DFT results

Task: estimate the AM05 result for sodium indium chloride (Na3InCl6) [R-3].
Answer: calculated widest gap near the Fermi level 3.662 eV and calculated gap between filled and empty levels 3.662 eV

Task: estimate the TM result for MgLa2Co2 [C2/m].
Answer: density of states within about 0.2 eV of the Fermi level 0.710 states/eV per atom

Task: estimate the r2SCAN+rVV10 result for Cd substituting for Ag in chalcopyrite AgAlSe2 [I-42d] (1 in 10).
Answer: substitution energy 0.84 eV

Task: estimate the GGA-PBEsol result for radium iodide (RaI4) [P-1].
Answer: hole mass (harmonic mean over directions) 0.991 m_e

Task: estimate the PBEsol+D3 result for the (110) facet of Ga2 Ge1 S1 [I-42d] (4.0 Å thick film) (remark: doubtful: it includes the strain energy of another functional's geometry).
Answer: surface energy 0.67 J/m2

Q: What does GGA-PBEsol give for the (001) facet of calcium metagermanate perovskite [Pnma] (5.3 Å thick film)?
A: The electron affinity is 2.56 eV.

Q: What does OFR2 give for Cr_Ir in fcc iridium [Fm-3m] (1 of 27 replaced)?
A: The density of states within about 0.4 eV of the Fermi level is 0.874 states/eV per atom.

Q: What does HSE06 give for Mg2ZnHgSe2Te2 [Amm2]?
A: The hole mass (harmonic mean over directions) is 0.316 m_e and the energy of mixing from Zn3HgSe2Te2 and Mg3HgSe2Te2 in the Amm2 structure is 8.963 meV/atom.